Compound  Symmetry  Functional  Formation energy [eV per atom]
TaH  Cccm, orthorhombic  r2SCAN meta-GGA  -0.20
Li₂NiZnGa₂  P3̄m1, trigonal  r2SCAN meta-GGA  -0.30
Li2PtGe  F-43m  r2SCAN meta-GGA  -0.66
Mg6SbPN2  I-42m  r2SCAN meta-GGA  -0.80